First-principles data

At the r2SCAN+rVV10 level, Sb$_{2}$Se [P2/m] shows a mean Bader basin volume (Sb) of 27.2 Å³ and a mean Bader basin volume (Se) of 27.4 Å³.
According to r²SCAN, Ti$_{4}$GaP [P4/mcc] has a mean Bader basin volume (Ti) of 13.4 Å³, a mean Bader basin volume (Ga) of 19.9 Å³ and a mean Bader basin volume (P) of 18.9 Å³.
At the r²SCAN level, Sc$_{3}$Ir [Cmcm] shows a mean Bader basin volume (Sc) of 15.4 Å³ and a mean Bader basin volume (Ir) of 36.9 Å³.
At the r²SCAN level, IrGe$_{13}$Si$_{17}$P [Pm] shows a mean Bader basin volume (Ir) of 29.1 Å³, a mean Bader basin volume (Ge) of 22.5 Å³, a mean Bader basin volume (Si) of 19.1 Å³ and a mean Bader basin volume (P) of 23.0 Å³.
According to r²SCAN, MgNi$_{2}$ [P6$_{3}$/mmc] has a mean Bader basin volume (Mg) of 5.6 Å³ and a mean Bader basin volume (Ni) of 16.4 Å³.
According to r²SCAN, LaSc$_{3}$Au$_{2}$ [Pmc2$_{1}$] has a mean Bader basin volume (La) of 24.4 Å³, a mean Bader basin volume (Sc) of 13.3 Å³ and a mean Bader basin volume (Au) of 38.6 Å³.
According to r2SCAN+U, FeP$_{2}$O$_{6}$ [C2/c] has a mean Bader basin volume (Fe) of 9.5 Å³, a mean Bader basin volume (P) of 2.8 Å³ and a mean Bader basin volume (O) of 15.6 Å³.
At the r²SCAN level, HfZn2Ga [P4/mmm] shows a mean Bader basin volume (Hf) of 14.6 Å³, a mean Bader basin volume (Zn) of 15.7 Å³ and a mean Bader basin volume (Ga) of 17.9 Å³.
According to r²SCAN, Nb$_{2}$Pt$_{2}$InAl [Pm] has a mean Bader basin volume (Nb) of 15.3 Å³, a mean Bader basin volume (Pt) of 29.1 Å³, a mean Bader basin volume (In) of 19.2 Å³ and a mean Bader basin volume (Al) of 7.8 Å³.
At the r²SCAN level, PdV$_{4}$S$_{8}$ [P6$_{3}$/mmc] shows a mean Bader basin volume (Pd) of 15.2 Å³, a mean Bader basin volume (V) of 9.0 Å³ and a mean Bader basin volume (S) of 20.6 Å³.
According to r2SCAN+U, Ag$_{2}$CrF$_{7}$ [C2/c] has a mean Bader basin volume (Ag) of 16.6 Å³, a mean Bader basin volume (Cr) of 6.7 Å³ and a mean Bader basin volume (F) of 12.0 Å³.
According to r2SCAN+rVV10, InSbS$_{4}$ [P2/m] has a mean Bader basin volume (In) of 14.8 Å³, a mean Bader basin volume (Sb) of 15.2 Å³ and a mean Bader basin volume (S) of 27.1 Å³.
At the r²SCAN level, V$_{5}$CrRu$_{6}$ [Cmmm] shows a mean Bader basin volume (V) of 9.2 Å³, a mean Bader basin volume (Cr) of 10.1 Å³ and a mean Bader basin volume (Ru) of 17.5 Å³.
According to r²SCAN, SrCaZnSi$_{3}$ [Fmmm] has a mean Bader basin volume (Sr) of 19.0 Å³, a mean Bader basin volume (Ca) of 14.8 Å³, a mean Bader basin volume (Zn) of 20.6 Å³ and a mean Bader basin volume (Si) of 25.7 Å³.
At the r²SCAN level, Mg$_{2}$PtCu [P4/mmm] shows a mean Bader basin volume (Mg) of 5.4 Å³, a mean Bader basin volume (Pt) of 29.5 Å³ and a mean Bader basin volume (Cu) of 21.1 Å³.
According to r²SCAN, Sc$_{3}$Au$_{5}$ [P$\bar{6}$2m] has a mean Bader basin volume (Sc) of 10.7 Å³ and a mean Bader basin volume (Au) of 24.3 Å³.